Compound	Case	Theory	Remark	Result
amorphous In-Ga mixed oxide with a molar In-to-Ga ratio of 1:1	O atom (neighbours Ga at 1.83 Å (which has 4 O), Ga at 1.86 Å (5 O), Ga at 2.05 Å (5 O); H at 2.28 Å; 2.28 Å from the defect) at interstitial H (charge -1; as H on metal; nearest metals Ga at 1.5 Å, Ga at 1.7 Å, Ga at 2.9 Å, In at 3.0 Å and In at 3.3 Å)	r²SCAN ΔSCF	not checked against measurements; a learned potential made the glass; usually not the lowest form at this charge; without the cell's charged background, about 0.2 eV higher per unit of positive charge	ΔE_B(O 1s) with respect to the pristine-film O average 0.03 eV
baddeleyite-type hafnium(IV) oxide	Mg replacing Hf next to Sn replacing Hf, charge -2, atom: O with 2 Hf at 2.09 to 2.21 Å, 1 Sn at 2.12 Å and 1 Mg at 2.28 Å, 2.1 Å from the defect	r²SCAN ΔSCF	such values missed their lab check	O 1s binding energy shift with respect to the corresponding site in the pristine bulk -0.74 eV; O 1s core-level shift with respect to the site-averaged pristine bulk value -0.49 eV; initial-state term of ΔE_B(O 1s) (defective minus perfect crystal, same site) -0.71 eV; ΔE_B(O 1s) due to final-state effects (vs. the same site in the pristine host) -0.03 eV
amorphous Ga-Zn mixed oxide with a molar Ga-to-Zn ratio of 1:2	O atom (neighbours Ga at 1.85 Å (which has 4 O), Ga at 1.92 Å (4 O), Zn at 1.96 Å (4 O); 2.76 Å from the defect) at an O vacancy (charge 0; the missing O was bonded to 2 Ga and 1 Zn; nearest metals Zn at 1.5 Å, Ga at 1.9 Å, Ga at 2.4 Å, Zn at 3.2 Å and Zn at 3.4 Å)	r²SCAN ΔSCF	not checked against measurements; a learned potential made the glass	ΔE_B(O 1s) with respect to the pristine-film O average 0.46 eV
Al2O3/4H-SiC(0001) stack	O atom (bonded to 3 Al at 1.81 to 1.96 Å; 4.8 Å from the defect's centre; 4.0 Å into the amorphous Al2O3 from the interface at the C face (000-1) of 4H-SiC) at an O vacancy (charge 0; 1.8 Å into the amorphous Al2O3 from the interface at the C face (000-1) of 4H-SiC) in a stack	r²SCAN ΔSCF on HSE06 geometries	atoms' shifts narrowly missed their lab check; one small model of the interface	O 1s XPS peak shift toward higher binding energy from the average position inside the amorphous Al2O3 before the defect is introduced 0.01 eV
amorphous In-Ga-Zn oxide (In:Ga:Zn = 1:3:2)	O atom (neighbours Zn at 1.84 Å (which has 3 O), Ga at 1.94 Å (5 O), In at 2.19 Å (6 O); 2.63 Å from the defect) at interstitial H (charge -1; as H on metal; nearest metals Zn at 1.8 Å, In at 2.0 Å, Zn at 2.0 Å, Ga at 3.1 Å and Zn at 3.6 Å)	r²SCAN ΔSCF	not checked against measurements; a learned potential made the glass; usually not the lowest form at this charge; includes a lasting rearrangement of the glass; without the cell's charged background, about 0.2 eV higher per unit of positive charge	ΔE_B(O 1s) with respect to the pristine-film O average -1.01 eV
amorphous Ga-Zn mixed oxide with a molar Ga-to-Zn ratio of 2:1	O atom (neighbours Ga at 1.86 Å (which has 4 O), Zn at 1.95 Å (3 O), Zn at 2.10 Å (4 O), Zn at 2.13 Å (4 O); 2.48 Å from the defect) at an O vacancy holding one H (charge +1; as H on metal; the missing O was bonded to 2 Ga and 1 Zn; nearest metals Zn at 1.9 Å, Ga at 2.0 Å, Ga at 2.5 Å, Ga at 3.1 Å and Ga at 3.2 Å)	HSE06 ΔSCF on r²SCAN geometries	not checked against measurements; a learned potential made the glass; without the cell's charged background, about 0.2 eV higher per unit of positive charge	ΔE_B(O 1s) with respect to the pristine-film O average 0.56 eV
hydroxylated (0001) surface of hexagonal La2O3 with 10.0 OH groups per nm²	surface O atom (bonded to 3 La, and to Hf of the adsorbate; 0.3 Å below the adsorbate-free surface's top heavy atom) beside the adsorbed product of the step O-Hf(NEtMe)3* + H2O → O-Hf(NEtMe)2(OH)* + HNEtMe (earlier: Hf(NEtMe)4 binds at O-H and loses NEtMe as HNEtMe), coverage 0.83 per nm²	HSE06 ΔSCF on r²SCAN+rVV10 geometries	its lab check passed, but had no case like this; one of several forms of this termination; the surface is metastable, as it has a lower form; the substrate's O line converged slowly; the product may have lower forms; a little less sure, as it converged slowly	O 1s CLS relative to the substrate component 0.41 eV
amorphous In-Zn oxide (In:Zn = 1:2)	O atom (of a hydroxyl; neighbours Zn at 2.05 Å (which has 4 O), Zn at 2.10 Å (5 O), In at 2.30 Å (6 O); H at 0.969 Å; 0.97 Å from the defect) at interstitial H (charge +1; as a hydroxyl; nearest metals Zn at 2.4 Å, Zn at 2.5 Å, Zn at 2.6 Å, Zn at 2.7 Å and In at 2.7 Å)	LAK ΔSCF on r²SCAN geometries	a learned potential made the glass; without the cell's charged background, about 0.2 eV higher per unit of positive charge	ΔE_B(O 1s) with respect to the pristine-film O average 2.17 eV
amorphous phase of In-Ga-Zn-O with 2:1:3 cation stoichiometry	O atom (neighbours Zn at 2.08 Å (which has 4 O), In at 2.11 Å (4 O), In at 2.11 Å (5 O), In at 2.35 Å (6 O); 1.98 Å from the defect) at an O vacancy (charge +2; the missing O was bonded to 2 In and 2 Zn; nearest metals Zn at 2.1 Å, In at 2.3 Å, In at 2.3 Å, Zn at 2.4 Å and Zn at 3.5 Å)	HSE06 ΔSCF on r²SCAN geometries	not checked against measurements; a learned potential made the glass; without the cell's charged background, about 0.2 eV higher per unit of positive charge	ΔE_B(O 1s) with respect to the pristine-film O average -0.03 eV
amorphous In-Zn oxide (In:Zn = 5:1)	O atom (of a hydroxyl; neighbours In at 2.23 Å (which has 5 O), In at 2.23 Å (5 O), In at 2.27 Å (6 O); H at 0.988 Å; 0.99 Å from the defect) at interstitial H (charge +1; as a hydroxyl; nearest metals In at 2.6 Å, In at 2.8 Å, In at 2.9 Å, In at 2.9 Å and In at 3.1 Å)	LAK ΔSCF on r²SCAN geometries	a learned potential made the glass; without the cell's charged background, about 0.2 eV higher per unit of positive charge	ΔE_B(O 1s) with respect to the pristine-film O average 2.08 eV
amorphous Al2O3 on an amorphous InGa3Zn2O8 substrate	O atom (bonded to 4 Al at 1.87 to 2.25 Å; 2.5 Å into the amorphous Al2O3 from the interface) in a stack	r²SCAN ΔSCF on HSE06 geometries	atoms' shifts narrowly missed their lab check; one small model of the interface	E_B − ⟨E_B⟩ for O 1s (average taken inside the amorphous Al2O3) 0.96 eV
amorphous Al2O3 on an amorphous In3GaZn2O8 substrate	O atom (bonded to 1 Ti at 1.74 Å, 1 Al at 1.97 Å and 1 In at 2.44 Å; bonded to the added Ti; 0.7 Å into the amorphous In3GaZn2O8 from the interface) at Ti on In's site with added H (charge +2; 1.9 Å into the amorphous In3GaZn2O8 from the interface) in a stack	r²SCAN ΔSCF on HSE06 geometries	atoms' shifts narrowly missed their lab check; one small model of the interface	O 1s XPS peak shift toward higher binding energy from the average position inside the amorphous In3GaZn2O8 before the defect is introduced 0.57 eV